formula, symmetry, case, method, remark, result
V₃Fe₄, No. 139, -, GAM, doubtful: it includes the strain energy of another functional's geometry, ΔH_f 0.02 eV/atom
Nb₂AlN, No. 194, (101̄0) in-plane biaxial strain of -1.2%, DFT-r2SCAN, -, c 14.27 Å; D_calc 6.847 g/cc; mean nearest-neighbour (NN) spacing 2.341 Å; shortest bond length from N to its first coordination sphere 2.186 Å; distance from N to its farthest first-shell neighbor 2.194 Å; ε_zz (z normal to the (101̄0) plane) 1.042 %
Co₄AgRu₅, No. 123, -, DFT-PBEsol, -, min. optical phonon freq. at Γ (imag. as negative) 63.23 cm⁻¹
Cu₂HgSiSeS₂Te, No. 8, +1% axial strain in the [001] direction, revM11, -, computed bandgap energy 5.72 eV